Q: What does rev-vdW-DF2 give for the reaction Al(dmap)Cl* → Al(dmap)* + Cl* on Al/Cu-terminated η2-CuAl(001) (axes b < c < a) (dmap: 1-dimethylamino-2-propoxide) (remark: the saddle has no imaginary mode on a rigid slab)?
A: The Al-Cl distance in the transition state (breaking bond) is 3.42 Å and the zero-point correction to the forward barrier is 0.00 eV.

Q: What does rev-vdW-DF2 give for the reaction AlCl2I* → AlClI* + Cl* on Al-terminated NiAl(100)?
A: The Al-Cl distance in the transition state (breaking bond) is 3.24 Å, the magnitude of the transition state's imaginary frequency (rigid slab) is 89 cm-1, the net Bader charge on the adsorbate in the transition state is -1.50 e and the zero-point correction to the forward barrier is -0.02 eV.